First-principles data

## monoclinic hafnium(IV) oxide [P21/c], strontium-niobium pair (Sr_Hf–Nb_Hf), charge -2, spin 1/2, about C1 symmetry, nucleus: Hf with 7 O at 2.04 to 2.25 Å, 3.55 Å from the atom with the most spin
DD-PBE0 on HSE06 geometries results
remark: hardly checked against measurements for such a metal; the isotropic part lacks core polarization
isotropic hyperfine coupling constant of ¹⁷⁷Hf: 6.31 MHz
¹⁷⁷Hf anisotropic hyperfine parameter b (A∥ = a + 2b): 0.28 MHz

## the reaction CH3CH2CHC* → CH3CHCHC* + H* on Si-terminated hexagonal MoSi2(10-11)
rev-vdW-DF2 results
remark: this method missed its lab check
reaction barrier measured from the adsorbed reactant: 1.28 eV

## rutile germanium(IV) oxide, substitutional calcium impurity at the germanium site (Ca_Ge)
HSE06 hybrid DFT results
remark: a further charge may be stable
highest stable defect charge state: 0.00 e
lowest charge state that is stable: -2 e

## hafnium metal [P63/mmc], fluorine interstitial migration, in the fastest direction, nearly isotropic
RPBE + harmonic transition-state theory on rescaled r2SCAN geometries and vibrations results
remark: not checked against measurements
base-10 logarithm of the diffusivity D (m²/s) at 100 °C: -22.9
base-10 logarithm of the diffusivity D (m²/s) at 400 °C: -15.6
base-10 logarithm of the diffusivity D (m²/s) at 800 °C: -12.2
activation energy for diffusion from the Arrhenius slope at 400 °C: 1.21 eV
log10 of the diffusion pre-exponential factor D0 (m²/s) at 400 °C: -6.5

## amorphous In-Ga-O with In:Ga = 3:1, In atom (with a share of the trapped electrons; neighbours O at 2.13, 2.20, 2.22 and 2.37 Å; nearest metal In at 2.88 Å; 4.44 Å from the defect) at interstitial H (charge -1; as a hydroxyl; nearest metals In at 2.5 Å, Ga at 2.7 Å, In at 2.8 Å, In at 2.8 Å and In at 3.1 Å)
r2SCAN ΔSCF results
remark: not checked against measurements; a learned potential made the glass; metals trap two of the electrons, and in HSE06 such forms are almost never as stable as charge +1; without the cell's charged background, about 0.2 eV higher per unit of positive charge
In 3d core-level binding energy shift relative to the In average in the defect-free film: -0.60 eV

## wurtzite GaN [P63mc], interstitial W, charge +1, spin 1/2, about Cs symmetry, nucleus: Ga with 4 N at 1.89 to 1.98 Å and 1 W at 2.71 Å, 2.71 Å from the atom with the most spin
r2SCAN on HSE06 geometries results
net spin within the atom's Voronoi cell: 0.018 electrons

## the reaction Al(C2H5)2(acac)* → Al(C2H5)2* + acac* on Al/Ru-terminated RuAl(110), acac: acetylacetonate
rev-vdW-DF2 results
stretched Al-O bond length in the TS geometry (bond breaking): 2.53 Å
imaginary frequency of the transition state (magnitude, rigid slab): 107 cm^-1
net charge on the adsorbate at the saddle point (Bader partitioning): -0.80 e
ΔE_ZPE‡ for the forward reaction: -0.05 eV

## the reaction TaI2* → TaI* + I* on Al-terminated Al3Ta(110) precovered with 17.2 Al per nm², 1.4 nm² cell
harmonic transition-state theory on optB88-vdW//rev-vdW-DF2 results
remark: the same calculation in rev-vdW-DF2 missed its lab check on clean surfaces' barriers; the surface itself rearranges; an adsorbed state may be short-lived
log10 of the forward rate constant in s⁻¹ at 200 °C: 8.4
log10 of the forward rate constant in s⁻¹ at 300 °C: 9.1
log10 of the forward rate constant in s⁻¹ at 400 °C: 9.6

## non-crystalline In–Ga–Zn oxide with [In]:[Ga]:[Zn] = 5:1:3, O atom (bonded to 2 In and 2 Zn at 1.93 to 2.30 Å), defect-free, quenched sample 6
r2SCAN meta-GGA results
remark: such values missed their lab check; a learned potential made the glass
C_Q(¹⁷O): 2.65 MHz
asymmetry parameter of the nuclear quadrupole interaction: 0.40

## 4H-carborundum, substitutional zinc impurity at the silicon site (Zn_Si), on the hexagonal site of Si, net spin 3 μB at charge +1 and 2 μB at charge 0
DD-r2SCAN results
remark: the spin is unsure; such barriers missed their lab check, and real ones can be far lower
Marcus barrier for valence-band hole capture by the 0 charge state: 0.00 eV

## amorphous SiOₓ with x = 1.5 (modelled as Si44O66), reaction Si-O + HCl → Si-Cl + H-O of one molecule with one Si-O bond, at one 1.63 Å bond picked as typical, with the attacked Si bonded to 4 O, and the leaving O to 2 Si at an angle of 156° to the bond
r2SCAN+rVV10 results
remark: barely checked against measurements; the glass is a bond-switching model; probably about 0.2 eV too low, to judge by coupled cluster on molecules
barrier height ΔE‡ relative to the infinitely separated molecule and glass: 1.47 eV
activation energy Ea from the lowest-energy pre-reaction state at the bond: 1.61 eV

## amorphous InGaZnO4, In atom (bonded to 5 O; 3.81 Å from the defect) at an O vacancy with one H 2.6 Å away (charge -1; as H on metal; the missing O was bonded to 1 In, 1 Ga and 1 Zn; the metals nearest to the vacant site are In at 1.5 Å, Ga at 1.6 Å, Ga at 2.6 Å, Ga at 3.5 Å and Ga at 3.6 Å)
HSE06 on r2SCAN geometries results
remark: such values missed their lab check, which had only other elements; a learned potential made the glass; the structure isn't a minimum in HSE06; metals trap two of the electrons, and in HSE06 such forms are almost never as stable as charge +1
¹¹⁵In quadrupole coupling C_Q (eQV_zz/h): 288 MHz

## clean InAs(110), reaction Zn(C2H5)2(g) → ZnC2H5* + C2H5* (dissociative adsorption; ZnC2H5 goes to the As atom and C2H5 to the In atom) at two bonded surface atoms (bare In and bare As), 1.57 nm² cell
rev-vdW-DF2//r2SCAN+rVV10 results
remark: r2SCAN+rVV10 missed its lab check on barriers
activation energy with respect to the adsorbed reactant: 0.40 eV
transition state energy with respect to the isolated reactants: -0.28 eV
reverse barrier: 0.69 eV
energetic span of the reaction path (largest rise from any state to a later one): 0.40 eV

## HfSiO4 [I41/amd], Mo migration by the interstitial mechanism, path: the lowest for long-range travel along one line, charge +2
HSE06 hybrid DFT results
remark: the supercell may bias an open shell's anisotropy; not checked against measurements
lowest principal component of the activation elastic dipole tensor, transition state minus the orientation average of the ground state (positive if the crystal expands): -3.8 eV
middle eigenvalue of ΔP = P_saddle − ⟨P_ground state⟩, with ⟨ ⟩ the average over orientations (positive for lattice expansion): 3.7 eV
maximum eigenvalue of the elastic dipole difference P_saddle − ⟨Pgs⟩, with ⟨ ⟩ the average over orientations (positive = expansive): 10.1 eV

## SrHfO3 (perovskite, 8 f.u. cell, 1 C in place of Hf), stress-free, space group P1, pseudocubic axes a ≤ b ≤ c
DFT-LDA results
remark: the same calculation in PBEsol on the r2SCAN+rVV10 structure missed its lab check
electronic dielectric constant along a: 4.22
ε∞ along b: 4.22
electronic (ion-clamped) permittivity along c: 4.26

## zinc-blende cadmium(II) telluride, substitutional arsenic impurity at the cadmium site (As_Cd)
r2SCAN+rVV10 results
unpaired electron count at charge +1: 0.0
unpaired electron count at charge 0: 1

## bimolecular gas-phase addition [Ta((CH3)3CN)(N(CH3)2)3] + Si2H6 → [Ta(SiH3NC(CH3)3)(N(CH3)2)3(SiH3)]
ωB97X-D3(BJ) results
d(Si–Si) of the cleaved bond in the product: 5.57 Å
residual Mayer bond order of the cleaved Si-Si bond in the product: 0.00
new Ta–Si bond length in the product: 2.63 Å
product Mayer bond order for the newly created Ta–Si bond: 1.00
new Si–N bond length in the product: 1.72 Å
product Mayer bond order for the newly created Si–N bond: 1.05

## α-cristobalite SiO2(101) with 4.9 single silanols per nm², Ga atom (in CH5GaN; bonded to N and C, and to 2 O of the surface) of the adsorbed product of the step O-GaMe2* + NH3 → O-GaMe(NH2)* + CH4 (earlier: GaMe3 binds at O-H and loses Me as CH4), coverage 0.61 per nm²
HSE06 ΔSCF on r2SCAN+rVV10 geometries results
remark: not checked against measurements; the product may have lower forms
XPS shift ΔEB of Ga 2p3/2 relative to Ga with 3 C neighbours in trimethylgallium vapour: 0.58 eV

## non-crystalline In–Ga–Zn oxide with [In]:[Ga]:[Zn] = 3:2:1, In atom (bonded to 5 O; to 6 O without the defect; 3.99 Å from the defect) at interstitial H (charge -1; as H on metal; nearest metals In at 1.8 Å, Zn at 2.1 Å, Ga at 2.7 Å, Zn at 3.1 Å and Ga at 3.5 Å)
HSE06 on r2SCAN geometries results
remark: such values missed their lab check, which had only other elements; a learned potential made the glass; usually not the lowest form at this charge
¹¹⁵In quadrupole coupling C_Q (eQV_zz/h): 227 MHz

## amorphous In-Zn oxide (In:Zn = 1:3), O atom (bonded to 1 In and 3 Zn at 2.00 to 2.06 Å), defect-free, quenched sample 7
HSE06 on r2SCAN geometries results
remark: such values missed their lab check; a learned potential made the glass
C_Q(¹⁷O): 2.75 MHz

## metal-insulator-metal stack (amorphous Al2O3, TiN(001) electrodes, O excess of 5.2 atoms/nm²), Ti atom (bonded to 5 N at 2.05 to 2.16 Å; 2.2 Å from the defect's centre; 4.3 Å into the electrode from the electrode's other outer plane) at an N vacancy (4.3 Å into the electrode from the electrode's outer plane) in a stack
r2SCAN ΔSCF results
remark: atoms' shifts narrowly missed their lab check; one small model of the interface; the stack has a lower, rebuilt form
Ti 2p chemical shift relative to the same atom in the absence of the defect: -0.31 eV

## amorphous Ga-Zn-O with Ga:Zn = 1:1, O atom (bonded to 2 Ga and 1 Zn; 2.46 Å from the defect) at interstitial H (charge +1; as a hydroxyl; nearest metals Zn at 2.4 Å, Zn at 2.4 Å, Zn at 2.4 Å, Zn at 2.7 Å and Ga at 2.7 Å)
r2SCAN meta-GGA results
remark: not checked against measurements; a learned potential made the glass; without the cell's charged background, about 0.2 eV higher per unit of positive charge; with the core hole its sign may differ
O 1s binding energy shift in the initial-state approximation, relative to the O mean in the pristine film: -0.42 eV
initial-state contribution to the O 1s binding energy shift, referenced to the same atom with no defect present: 0.04 eV

## N2H4* → 2 NH2* over rhodium(111) bearing 1.9 (EtCp) per nm², 1.57 nm² cell
harmonic transition-state theory on r2SCAN+rVV10//rev-vdW-DF2 results
remark: the same calculation in rev-vdW-DF2 missed its lab check on clean surfaces' barriers; the slab's lower magnetic state isn't used
log10 of the forward rate constant in s⁻¹ at 200 °C: 8.1
log10 of the forward rate constant in s⁻¹ at 300 °C: 8.8
log10 of the forward rate constant in s⁻¹ at 400 °C: 9.3
log10 kb (s⁻¹ per site, unit coverages) at 300 °C: -3.6

## Hf(NH)Cl3* + H* -> Hf(NH)Cl2* + HCl* on Hf/N-terminated HfN (100)
harmonic transition-state theory on rev-vdW-DF2 results
remark: this method missed its lab check on barriers; freeing the products takes more than this barrier; the path's real top is probably higher; only an estimate, as no saddle converged; a reactant or product has no intact minimum
log10 of the forward rate constant in site⁻¹ s⁻¹ at 200 °C and unit coverages: -18.5
log10 of the forward rate constant in site⁻¹ s⁻¹ at 300 °C and unit coverages: -12.7
log10 of the forward rate constant in site⁻¹ s⁻¹ at 400 °C and unit coverages: -8.7